## trigonal ordered Sn0.25Ge0.75 in #156, neutral interstitial H atom (H_i), 32-atom cell, Sn-rich
PET-MAD-S 1.6 (machine-learned potential) results
formation energy: 1.28 eV

## tetragonal ordered GaSb0.5As0.5 in #115, neutral vacant Sb site (VSb), 32-atom cell, from the pure elements
DFT-LDA results
remark: doubtful
formation energy: 2.72 eV